DFT results

r2SCAN+rVV10 gives a tetragonal ordered Hg0.5Zn0.5Te(110) slab (space group I-42d) (top layer Te, then HgZn) a shift of the outer Te atoms toward the vacuum, relative to the slab midplane of 0.22 angstrom.

r2SCAN with HSE06 band edges predicts that a C atom occupying an O lattice site in trigonal SrAs2O6 (space group P-31m) (remark: further charges may be stable) has a (4+/3+) defect level above the top of the valence band of 1.24 eV, a (4+/3+) defect level below the bottom of the conduction band of 4.36 eV, a (3+/2+) defect level above the top of the valence band of 1.56 eV, a (3+/2+) defect level below the bottom of the conduction band of 4.03 eV, a (2+/1+) defect level above the top of the valence band of 2.59 eV and a (2+/1+) defect level below the bottom of the conduction band of 3.00 eV.

r2SCAN+rVV10 gives CrSbS4 (space group C2/m) a Cr-projected spin moment magnitude from a calculation with spin-orbit coupling of 2.67 Bohr magnetons.

r2SCAN gives a complex of a H interstitial defect and a La atom occupying a Ca lattice site in cubic CaF2 (remark: the host may rearrange around La_Ca–H_i(-1)) a binding energy E_b (positive if bound) for (La(Ca)–H(i))^1- formed from La(Ca)^0 + H(i)^1- of 0.72 eV.

r2SCAN gives the (0001) surface of K2Hg7 (space group P-3m1) (ending in half a plane of Hg over K) a WF of 2.9 eV.

r2SCAN with HSE06 band edges predicts that Li on Sr's site in Sr7Hf(BO3)6 (space group R-3) (site 18f at 0.04 0.46 0.32, in the growth that favours it most) (remark: further charges may be stable) has an energy of defect formation with the Fermi level at the gap centre of 0.29 eV.

r2SCAN with HSE06 band edges predicts that a N-on-S antisite in hexagonal CuSCN (space group P6_3mc) has a (0/1-) defect level above the top of the valence band of 0.96 eV and a (0/1-) defect level below the bottom of the conduction band of 2.24 eV.

r2SCAN gives a dilute B atom occupying an O lattice site in tetragonal Sr2Bi2Ti2OF2 (space group I4/mmm) an E_sol at the solubility limit of 1.96 eV and a solute relaxation volume of 10.3 Å³ per solute atom.

r2SCAN gives the (110) surface of MgO2 (space group Pa-3) (ending in O over Mg2O2, from the bulk band edges) an ionization energy of 6.5 eV.

r2SCAN gives the (101) surface of Sc2MgPd4Al (space group P4/mmm) (ending in half a plane of MgAl over 2 Pd) a WF of 4.0 eV.

r2SCAN predicts that hole self-trapping in rhombohedral RbYO2 (space group R-3m) has a self-trapping energy of 0.51 eV, an energy level above the valence band maximum of 1.40 eV and an energy cost of the lattice distortion of 0.89 eV.

r2SCAN+rVV10 predicts that monoclinic C7H6CoN4 (space group C2/c) has an E_exf of 11.1 meV/Å², an energy per atom required to isolate a layer from the bulk of 18 meV per atom, an ionisation energy I of the free-standing layer of 4.68 eV, an E_vac − E_CBM (monolayer) of 2.44 eV and a vertical distance between the top and bottom atoms of a layer of 7.44 angstrom.